DFT results

According to rev-vdW-DF2, the band of the bend of OH bonded to Si (the higher in wavenumber of 2 such; one mode per cell) at the reacting site after the step O-SiMe3* + ZnEt2 → O-ZnEt* + SiMe3Et (earlier: SiMe3(NMe2) binds at O-H and loses NMe2 as HNMe2) on α-cristobalite SiO2(101) with 4.9 single silanols per nm² (1.6 nm² cell) (remark: not checked against measurements; the product may have lower forms) has an infrared intensity (per cell, field normal to the surface) of 16 km/mol.